{"formula": "Sc2AlN3", "sg": "P21/m", "case": "(100) surface, 5.3 Å film", "xc": "GGA-PBEsol", "γ_surf [J m-2]": 3.57}
{"formula": "ordered In₀.₅Ga₀.₅P(010) surface", "sg": "Cm, No. 8", "case": "film 4.0 angstroms in thickness", "xc": "GGA-PBEsol", "γ_surf [J m-2]": 0.61}
{"formula": "Cd3S2Te", "sg": "P3m1", "case": "(11-20) surface, 8.5 Å film", "xc": "vdW-DF-cx", "remark": "doubtful: it includes the strain energy of another functional's geometry", "γ_surf [J m-2]": 0.40}
{"formula": "Au₂Sb(11-20) surface", "sg": "P6₃/mmc, No. 194", "case": "film 6.2 angstroms in thickness", "xc": "MS-PBEl", "remark": "doubtful: it includes the strain energy of another functional's geometry", "γ_surf [J m-2]": 0.73}
{"formula": "La2Fe2Al2C", "sg": "C2/m", "case": "(010) surface, 4.2 Å film", "xc": "DFT-LDA", "remark": "doubtful: it includes the strain energy of another functional's geometry", "γ_surf [J m-2]": 1.61}
{"formula": "Ta₃W₄Mo₂(10-10) surface", "sg": "P-3m1, No. 164", "case": "film 7.8 angstroms in thickness", "xc": "MACE-MPA-0 (machine-learned potential)", "γ_surf [J m-2]": 3.28}
{"formula": "AgH₃NBr(010) surface", "sg": "P2₁/m, No. 11", "case": "film 8.9 angstroms in thickness", "xc": "HISS", "remark": "doubtful: it includes the strain energy of another functional's geometry", "γ_surf [J m-2]": 0.07}
{"formula": "Rh₃Sn₄(11-20) surface", "sg": "R-3m, No. 166", "case": "film 10.2 angstroms in thickness", "xc": "vdW-DF-cx", "remark": "doubtful: it includes the strain energy of another functional's geometry", "γ_surf [J m-2]": 1.42}